Calculated properties

According to ωB97M-V/SMD//B3LYP-D4, the cleavage of the Si–N bond in the silicon nitride model cluster Si(NHSiH3)2(NH2)-NHSiH3 by aqueous OH⁻ in the presence of N(CH3)4⁺ (3 further explicit waters, etchant at 1 mol/L, its parts already together, associative path) (remark: this method missed its lab check; ωB97M-V's Si-N barriers are far below those from measured etch rates) has a maximum Gibbs energy rise from the reactants or any minimum to a later transition state at 25 °C of 45.0 kJ/mol and a log10 of the Eyring rate constant per bond (s⁻¹) at 25 °C and 1 M preassociated etchant of 4.9. At the DFT (r2SCAN) level, the N–N complex (N_{O}–N_{O}) in monoclinic HfO2 in P2_1/c (on the O site with 3 Hf neighbours at a mean 2.08 Å and the O site with 3 Hf neighbours at a mean 2.08 Å, net spin 0 μB at charge 0 and 1 μB at charge -1, in a metastable form at charge -1) (remark: it has rearranged away from the named sites; one charge is never the lowest (negative U)) shows a ΔQ (0/-1) of 3.77 amu^½ Å and a largest atomic displacement between the 0 and -1 charge states of 0.27 angstrom. At the rev-vdW-DF2 level, CH3F(ads) on RuAl(110) with Al/Ru termination shows a zero-point energy change on adsorption (ΔZPE) of 0.02 eV, a net charge of the adsorbed species by Bader analysis of -0.04 e, a ΔΦ (after minus before adsorption) at one adsorbate per 1.01 nm² of -0.57 eV and a highest harmonic wavenumber of the adsorbate of 3050 1/cm. At the DFT (r2SCAN) level, the 11 O atoms (those within 4 Å of the defect) at an O vacancy (charge 0; the missing O was bonded to 1 Ga and 3 Zn; nearest metals Zn at 1.4 Å, Ga at 1.7 Å, Zn at 1.9 Å, Zn at 2.4 Å and Zn at 3.4 Å) in amorphous gallium zinc oxide with an atomic Ga:Zn ratio of 1:2 (remark: not checked against measurements; a learned potential made the glass) shows an average initial-state O 1s BE shift vs. the same atoms in the defect-free cell of 0.08 eV. At the PBEsol ΔSCF on r²SCAN+rVV10 geometries level, a Si atom (bonded to 3 C and Cl) of intact adsorbed SiMe3Cl on unterminated 4H-SiC(11-20) surface (coverage 0.93 per nm²) (remark: not checked against measurements; at best metastable, as a reacted form is lower; less sure, as electrons probably drifted into a level that the hole pulls down) shows a core-level shift (CLS) of Si 2p3/2 relative to the Si atom with 3 C and one Cl as nearest neighbors in the free Me3SiCl molecule of 0.15 eV. At the rev-vdW-DF2 level, the band of the Ge-Si stretch of SiH2 bonded to Cl and Ge (mixed with the motion of the slab's own bonds; one mode per cell) at the reacting site after the step SiH3Cl(g) → SiH2Cl* + H* (at the two atoms of one dimer (bare Si and bare Ge)) on clean 2×1-reconstructed Si(001) surface (2.4 nm² cell) (remark: the product may have lower forms) shows a harmonic vibrational frequency of 343 1/cm. According to PBEsol on HSE06 geometries, Nb on Zr's site next to Si on Zr's site in monoclinic ZrO2 in P21/c (charge 0, spin 1/2, about C1 symmetry, nucleus: Zr with 7 O at 2.03 to 2.36 Å, 3.5 Å from the atom with the most spin) has a Voronoi atomic spin population ρ of 0.005 electrons. At the ωB97M-V/SMD//B3LYP-D4 with 12 explicit outer waters level, the aqueous-phase deprotonation reaction [Ca(NH2OH)(H2O)7]²⁺ → [Ca(NH2OH)(OH)(H2O)6]⁺ + H⁺ (ligand, in any protonation state: hydroxylamine) (remark: this method missed its lab check; the method's mean absolute error on like measurements is 1.6 log units) shows a pKa value at 25 °C of 10.8 and a standard Gibbs free energy change for the reaction at 25 °C of 61.7 kJ/mol. According to PBEsol ΔSCF on r²SCAN geometries, an N atom (bonded to 5 Ti at 2.09 to 2.21 Å and 1 Hf at 2.16 Å; 3.0 Å from the defect's centre; in the electrode's outer plane) at F on N's site (in the electrode's outer plane) in a stack of monoclinic HfO2(010) between TiN(001) electrodes (remark: atoms' shifts narrowly missed their lab check; one small model of the interface; the stack has a lower, rebuilt form) has a ΔE_B(N 1s) relative to the same atom in the defect-free system of 0.19 eV, an initial-state component of the N 1s CLS vs. the same atom in the defect-free cell of 0.12 eV and a N 1s ΔBE, final-state part (with defect minus without, same atom) of 0.07 eV. At the DFT (r2SCAN) level, cleavage through a sheet of interstitial O in the (001) plane of molybdenum silicide (MoSi2) in I4/mmm (C11b structure, 2.44 O per nm² or 1 per 4 primitive cells of the plane, neutral cell, cut between atomic planes 1.33 Å apart, with Si outermost on both sides) shows a normal traction T_n at rigid opening δ = 2.2 Å of 3.89 GPa. At the r²SCAN+rVV10 level, a 5-atom Sn nanocluster on Mo(110) with O occupying threefold hollows in a (2×1) superstructure at 50% of a monolayer (unreacted with the surface) (remark: this method missed its lab check; a larger cell may hold a lower, longer shape) shows a heaped or upright minus flat-lying energy difference of 0.69 eV. At the RPBE-D3//r²SCAN+rVV10 level, AsH3/GaN(0001) with OH and H2O on the top-layer Ga atoms in a 3:1 ratio (coverage 0.95 per nm², intact) (remark: not checked against measurements; the slab has an unscreened polarization field; the surface is metastable, as it has a lower form) shows a binding energy to the surface (negative if bound) of -0.20 eV. At the harmonic transition-state theory on rev-vdW-DF2 level, the reaction Rh(C2H4)2(acac)* + O* → Rh(C2H4)2* + CH3C(O)2CHC(CH3)O* on Rh(211) precovered with 7.9 O per nm² (1.78 nm² cell, acac: acetylacetonate) (remark: this method missed its lab check on clean surfaces' barriers; the surface itself rearranges; the layer rearranges into a higher form than its reference, and a lower one may exist; the barrier may be too high, as the path starts above the reactants' lowest state; only an estimate, as no saddle converged; may be too fast, as any rise to the separated fragments isn't counted) shows a base-10 logarithm of the per-site forward rate constant in s⁻¹ at 200 °C and unit coverages of -17.9, a base-10 logarithm of the per-site forward rate constant in s⁻¹ at 300 °C and unit coverages of -12.5 and a base-10 logarithm of the per-site forward rate constant in s⁻¹ at 400 °C and unit coverages of -8.7. According to HISS, a regular Ge-Ge bond decorated with 2 F near the Ge(001)/GeO2 interface (1.1 Å into the Ge from interface 1) (remark: one site in one model; not checked against measurements) has an E_B (positive = exothermic binding) from 2 atomic F, same charge 0 on both sides of the reaction of 7.79 eV, a binding energy of 2 F atoms with respect to free atoms, positive for bound, Fermi level at the Ge valence-band edge of 7.79 eV, a binding energy of 2 F atoms with respect to free atoms, positive for bound, Fermi level at the middle of the Ge band gap of 7.79 eV and a binding energy relative to 2 free F atoms (positive if bound), Fermi level at the CBM of Ge of 7.79 eV. At the HSE06 on r²SCAN geometries level, a Ga atom (with a share of the trapped electrons; neighbours O at 1.85, 1.91 and 1.97 Å; nearest metal Ga at 2.40 Å; 1.56 Å from the defect) at an O vacancy with one H 2.2 Å away (charge -1; as H on metal; the missing O was bonded to 2 Ga and 1 Zn; the metals nearest to the vacant site are Ga at 1.4 Å, Ga at 1.6 Å, Zn at 2.4 Å, Ga at 2.7 Å and Zn at 3.1 Å) in amorphous gallium zinc oxide with an atomic Ga:Zn ratio of 5:1 (remark: such values missed their lab check; a learned potential made the glass; metals trap two of the electrons) shows a quadrupole interaction constant C_Q of the ⁷¹Ga nucleus of -27.4 MHz and an asymmetry parameter of the nuclear quadrupole interaction of 0.42. According to transition-state theory on r²SCAN+rVV10, the reaction O-H* + TiCl4 → O-TiCl3* + HCl (first ligand exchange) on AlN(10-10) passivated with one OH group per top-layer Al and one H atom per top-layer N (0.93 nm² cell) (remark: this method missed its lab check on barriers; a higher saddle may lie on the way; other bonds change too) has a lg(k/s⁻¹) for passage over the barrier from the adsorbed state at 100 °C of 0.1, a lg(k/s⁻¹) for passage over the barrier from the adsorbed state at 200 °C of 2.7, a lg(k/s⁻¹) for passage over the barrier from the adsorbed state at 300 °C of 4.4 and a lg(k/s⁻¹) for passage over the barrier from the adsorbed state at 400 °C of 5.6. According to DFT (r2SCAN), Cd diffusion via vacancies in intermetallic Ni2Al3 in P-3m1 (starting from Cd on Ni's site and a vacancy of Ni, whose lowest pair has Cd moved to Al's site) has a local magnetic moment on Cd in the most stable configuration of 0 μ_B, a ΔV_rel (ground state) of 9.5 Å³, a shortest Cd-Al distance in the lowest-energy state of 2.68 angstrom and a shortest Cd-Ni distance in the lowest-energy state of 2.72 angstrom. According to rev-vdW-DF2//r²SCAN+rVV10, the etch step (*O)3Si(NH2) + HCl(g) → (*O)2SiCl(NH2) + *OH (HCl breaking the Si-O back bond) on α-cristobalite SiO2(101) with 4.9 NH2 per 100 Å² (1.63 nm² cell) (remark: r2SCAN+rVV10 missed its lab check on barriers; a higher saddle may lie on the way; the surface is metastable, as it has a lower form) has a ΔE‡ measured from the separated reactants of 1.05 eV and an E_a,rev of 0.25 eV. According to hybrid DFT (HSE06), the C–vacancy complex (C_{Si}–V_{N}) in beta-Si3N4 (on the N site with 3 Si neighbours at a mean 1.73 Å, net spin 1 μB at charge 0 and 0 μB at charge -1, in a metastable form at charge -1) (remark: such barriers missed their lab check, and real ones can be far lower) has a classical electron capture barrier at charge 0 from the configuration coordinate diagram of 0.19 eV, a Marcus-theory energy barrier to electron capture, initial charge 0 of 0.01 eV and a Marcus barrier for hole capture in charge state -1 of 1.12 eV. According to PBEsol ΔSCF on HSE06 geometries, an O atom (bonded to 1 Si at 1.61 Å and 1 Zr at 2.05 Å with an angle of 95°; 2.1 Å from the defect's centre; 2.4 Å into the amorphous SiO2 from the SiO2/ZrO2 interface nearest the channel's upper face) at interstitial H (charge -1; 2.8 Å into the amorphous SiO2 from the Si/SiO2 interface at the channel's upper face) in a stack of ZrO2/SiO2/Si(001) (remark: atoms' shifts narrowly missed their lab check; one small model of the interface; atoms move off their sites) has a ΔBE of O 1s (reference: mean line inside the a-SiO2 on top of the channel, defect absent) of -2.13 eV, an initial-state term of the O 1s binding-energy shift relative to the average line in the amorphous SiO2 on the channel's top face without the defect of -1.47 eV and a final-state (screening) part of the O 1s shift relative to the mean line inside the amorphous SiO2 on the channel's upper face without the defect of -0.66 eV. At the HSE06 on r²SCAN geometries level, an O atom (bonded to 4 In; 3.83 Å from the defect) at interstitial H (charge -1; as H on metal; nearest metals In at 1.8 Å, In at 2.1 Å, In at 2.8 Å, Ga at 3.1 Å and In at 3.2 Å) in amorphous In-Ga-Zn-O (In:Ga:Zn = 2:1:1) (remark: such values missed their lab check; a learned potential made the glass; usually not the lowest form at this charge) shows a ¹⁷O C_Q of -3.22 MHz. At the DFT (PBEsol) level, a single W adatom at a close-packed step on the V(110) surface (remark: the same calculation in r2SCAN+rVV10 missed its lab check on metal adatoms; the adatom is metastable, as it's lower once it enters or rearranges the surface) shows an E_ads at the step foot (vs. free atom, negative = bound) of -8.269 eV. According to DFT (r2SCAN), an O atom (bonded to 2 In and 1 Ga; 3.74 Å from the defect) at an O vacancy (charge +2; the missing O was bonded to 3 In and 1 Zn; nearest metals Zn at 2.0 Å, In at 2.2 Å, In at 2.6 Å, Zn at 2.8 Å and In at 3.2 Å) in amorphous In-Ga-Zn-O (In:Ga:Zn = 2:1:2) (remark: such values missed their lab check; a learned potential made the glass) has a ¹⁷O C_Q of 4.17 MHz and an asymmetry parameter of the nuclear quadrupole interaction of 0.43. According to r²SCAN+rVV10//rev-vdW-DF2, Si2Cl6 adsorbed on Si-terminated PtSi(011) (axes b < a < c) precovered with 17.7 Pt per nm² (1.58 nm² cell) (remark: the same calculation in rev-vdW-DF2 missed its lab check on clean surfaces) has a ΔE_ads (negative for stable adsorption) of -1.03 eV. At the HSE06 on r²SCAN+rVV10 geometries level, Pca2₁ HfO2 with 12.5% Y on cation sites, compensated by vacancies on 3.12% of O sites ((111) film at -2% biaxial strain, one quasi-random Hf28Y4O62 cell) (remark: not checked against measurements) shows a calculated band gap (counting any defect levels) of 5.49 eV. At the r²SCAN on r²SCAN+rVV10 geometries level, an unsupported 6-cation-layer ZrO2 (101) slab cleaved from the tetragonal P42/nmc phase (indexed on a 3.6 × 3.6 × 5.2 Å cell, bare, doped with 1 Sn for Zr per 45 Å² cell, dopants in the outermost cation layer) (remark: the same calculation in r2SCAN+rVV10 missed its lab check) shows a segregation energy from the film's middle (negative if favorable) of -0.092 eV per Sn. According to DFT (r2SCAN), an O atom (neighbours Ga at 1.84 Å (which has 4 O), In at 2.23 Å (4 O), Zn at 2.35 Å (5 O), In at 2.40 Å (6 O); 5.22 Å from the defect) at an O vacancy holding one H (charge 0; as H on metal; the missing O was bonded to 3 In; nearest metals In at 2.0 Å, In at 2.2 Å, In at 2.3 Å, Zn at 3.1 Å and In at 3.1 Å) in InGaZnO4 in the amorphous phase (remark: a learned potential made the glass; the structure isn't a minimum in HSE06; it may ionize in a larger cell; this form is never the stable one in HSE06) has a s-orbital spin population in the atom's PAW sphere of 0.005 electrons and an atomic p spin population (PAW sphere) of 0.038 electrons. At the r²SCAN+rVV10 level, a shorted capacitor of polar (Pca21) ZrO2 (001) between Si-ended WSi2(001) electrodes (8 cation planes thick, tetragonal WSi2 strained to fit the film, abrupt single-domain model, polarization counted from cubic fluorite, polarized from bottom to top, with one O moved from the film's outermost layer into the electrode at the bottom interface, one per 53 Å², neutral cell, planes counted from the interface that the polarization points away from) (remark: not checked against measurements) shows a mean net Bader charge on the cations of cation layer 7 of 2.67 e and a mean net Bader charge on the cations of cation layer 8 of 2.40 e. According to transition-state theory on r²SCAN+rVV10, a lone Ir adatom on 3% biaxially compressed Au(111) (remark: not checked against measurements; functionals disagree on its spin) has a jump rate per path along the easiest diffusion direction at 25 °C of 6.2e+09 s⁻¹, a jump rate per path along the easiest diffusion direction at 100 °C of 2.1e+10 s⁻¹ and a jump rate per path along the easiest diffusion direction at 250 °C of 8.8e+10 s⁻¹. At the LAK on r²SCAN geometries level, an In atom (bonded to 5 O at 2.03 to 2.54 Å) in amorphous In-Ga-Zn-O (In:Ga:Zn = 4:1:1) (defect-free, quenched sample 5) (remark: such values missed their lab check, which had only other elements; a learned potential made the glass) shows a QCC C_Q for In-115 of -311 MHz. At the ωB97X-D3(BJ) level, the transition state of the gas-phase abstraction HfF4 + SiCl3 → HfF3 + SiCl3F (doublet path) shows an imag. freq. (abs. value) of 112 1/cm, a r(Hf-Cl) for the shorter additional inter-reactant bond of 2.65 angstrom, a Hf-Cl Mayer bond index for the shorter of the additional bonds between the reactant fragments of 0.41, a r(Hf-Cl) for the longer additional inter-reactant bond of 2.69 angstrom, a Hf-Cl Mayer bond index for the longer of the additional bonds between the reactant fragments of 0.38 and a q_Hirshfeld (first reactant fragment) of -0.14 e. At the DFT (r2SCAN) level, an O atom (bonded to 2 Ga and 1 Zn; 2.93 Å from the defect) at an O vacancy holding two H (charge +2; as one H on metal and a hydroxyl; the missing O was bonded to 2 Ga and 1 Zn; nearest metals Ga at 1.9 Å, Ga at 1.9 Å, Ga at 3.5 Å, Zn at 3.8 Å and Ga at 3.8 Å) in amorphous gallium zinc oxide with an atomic Ga:Zn ratio of 1:1 (remark: such values missed their lab check; a learned potential made the glass; includes a lasting rearrangement of the glass) shows a ¹⁷O C_Q of 5.64 MHz and an asymmetry parameter of the nuclear quadrupole interaction of 0.74.